reduced-density amorphous InGaZnO4 (ρ = 5.53 g cm⁻³), O atom (bonded to 1 In, 1 Ga and 2 Zn; 3.20 Å from the defect) at interstitial H (charge +1; as a hydroxyl; nearest metals Ga at 2.4 Å, Ga at 2.6 Å, Zn at 2.6 Å, Zn at 2.9 Å and Ga at 3.0 Å) by LAK on r²SCAN geometries (remark: such values missed their lab check; a learned potential made the glass) -> ¹⁷O quadrupole coupling constant (C_Q) 2.36 MHz
polar orthorhombic (Pca21) Hf0.5Zr0.5O2 with Si on 6.25% of the cation sites and uncompensated vacancies on 3.12% of the O sites, stress-free, one quasi-random Hf15Zr15Si2O62 cell, single domain, axis 1 the long one and 3 along the polarization as counted from fluorite by r²SCAN+rVV10 (remark: the polar phase is strongly distorted; functionals disagree widely) -> clamped-ion e33 0.51 C/m², piezoelectric tensor component e33, internal-displacement contribution -1.98 C/m²
reaction TiBr4* + SiCl3* → TiBr3* + SiBrCl3* on Si-terminated C49-TiSi2(021) (axes a < c < b) by harmonic transition-state theory on optB88-vdW//rev-vdW-DF2 (remark: the same calculation in rev-vdW-DF2 missed its lab check on barriers; the path may rise further; only an estimate, as no saddle converged; further bonds break past the saddle) -> log₁₀(k1/s⁻¹), forward step, per site with θ = 1 for each adsorbed reactant, T = 200 °C 12.8, log₁₀(k1/s⁻¹), forward step, per site with θ = 1 for each adsorbed reactant, T = 300 °C 12.7, log₁₀(k1/s⁻¹), forward step, per site with θ = 1 for each adsorbed reactant, T = 400 °C 12.6
the reaction cyclo[CH(SiCl2)CHCHCHCH]* → (Cp)* + SiCl2* on Si-terminated tetragonal MoSi2(112) by rev-vdW-DF2 (remark: this method missed its lab check; the surface itself rearranges) -> activation barrier relative to the adsorbed reactant 1.23 eV
near-interface N dangling bond with mixed back bonds (two Si, one Ga) for Si3N4 on polar-oriented GaN, 1.5 Å into the amorphous Si3N4 from interface 1, the Ga face, (0001), of GaN against Si3N4, total charge 0, reaction: N-H + H′2 → N-H′ + HH′ by RPBE (remark: one path at one site in one model; not checked against measurements) -> forward activation energy 1.41 eV, reverse activation energy 1.41 eV, reaction energy (negative = exothermic) 0.00 eV
the reaction SiIN(C(CH3)(NCH3))(CH3)* → SiN(C(CH3)(NCH3))(CH3)* + I* on Si-terminated MnP-type RhSi(011) (axes b < a < c) by harmonic transition-state theory on rev-vdW-DF2 (remark: this method missed its lab check on barriers) -> log10(k1/s⁻¹), forward step, T = 200 °C 10.2, log10(k1/s⁻¹), forward step, T = 300 °C 10.7, log10(k1/s⁻¹), forward step, T = 400 °C 11.1, log10 kb (s⁻¹ per site, unit coverages) at 300 °C 9.6
anatase (TiO2), titanium-site iron (Fe_Ti), charge +2, spin 2, about Cs symmetry, nucleus: Fe with 6 O at 1.78 to 1.90 Å, part of the defect and with the most spin by PBEsol on HSE06 geometries (remark: transition-metal guests' couplings missed their lab check; a lower, rearranged state exists; the orbital term is left out, and may be large) -> A_iso(⁵⁷Fe) -10.8 MHz, b(⁵⁷Fe) in A∥ = a + 2b 0.23 MHz
2H-WS2, sulfur-site nitrogen adjacent to sulfur-site nitrogen (N_S–N_S), 2H polytype, at the measured lattice, charge 0, atom: S with 3 W at 2.42 to 2.45 Å and 1 N at 2.71 Å, 2.7 Å from the defect by HSE06 ΔSCF on r²SCAN geometries (remark: such values missed their lab check, which had only other elements) -> S 2p core-level shift relative to the perfect crystal -0.30 eV
one Mo atom on a free-standing octahedral (1T) HfSe2 monolayer missing one Se atom from its upper face, adsorption minimum, atom coming from beneath the sheet by r²SCAN+rVV10 (remark: this method missed its lab check) -> height relative to the layer mid-plane (negative below) -1.75 Å
aqueous-phase [Cu(CN)(H2O)4]+, square pyramidal, doublet, ligand bound by 1 C; ligand, in any protonation state: cyanide by B3LYP-D4/C-PCM with no outer waters -> highest harmonic frequency 3834 cm⁻¹
the reaction CH2C(O)CC(C)O* → CHC(O)CC(C)O* + H* on Mo(321) by rev-vdW-DF2 -> r(C···H) of the scissile bond in the transition structure 1.54 Å, rigid-slab imaginary frequency at the first-order saddle point, given as a positive number 1066 cm⁻¹, net Bader charge on the adsorbate in the activated complex -3.18 e, zero-point vibrational energy correction to the forward reaction barrier -0.13 eV
tetragonal (P42/nmc) ZrO2 with Ga on 12.5% of the cation sites and compensating vacancies on 3.12% of the O sites, clamped to the polar phase's (111) plane at -2% biaxial strain, in its own lowest orientation, one quasi-random Zr28Ga4O62 cell by HSE06 on r²SCAN+rVV10 geometries (remark: not checked against measurements; the tetragonal cell is distorted, and is tetragonal only on average) -> computed energy gap (counting any defect levels) 5.36 eV